When SiH3(NMe2) adsorbed on bare β-Si3N4(10-10) (associative (non-dissociative) adsorption at 0.76 nm⁻²) is calculated with rev-vdW-DF2//r2SCAN+rVV10 (remark: not checked against measurements; at best metastable, as a reacted form is lower in r2SCAN+rVV10), the E_ads (negative for stable adsorption) is -2.55 eV. We ran rev-vdW-DF2//r2SCAN+rVV10 on CoCp(CO)2 adsorbed on Si(111), with one Cl on each top Si atom (associative (non-dissociative) adsorption at 0.87 nm⁻²) (remark: not checked against measurements) and found that its E_ads (negative for stable adsorption) is -0.38 eV. When 1,3-CHD on Mo(110) with 3.6 preadsorbed N(CH₃)₂ per nm² (1.12 nm² cell, chd: 1,3-cyclohexadiene) is calculated with RPBE//rev-vdW-DF2 (remark: the same calculation in rev-vdW-DF2 missed its lab check on clean surfaces; the layer rearranges into a higher form than its reference, and a lower one may exist), the adsorption energy (negative values indicate binding) is 1.32 eV and the ΔΔE_ads vs. clean surface (positive = weaker binding) is 2.33 eV. We ran RPBE-D3//r2SCAN+rVV10 on MoCl₅ on bare hex-La₂O₃(0001) (associative (non-dissociative) adsorption at 0.83 nm⁻²) (remark: not checked against measurements) and found that its E_ads (negative for stable adsorption) is -2.83 eV.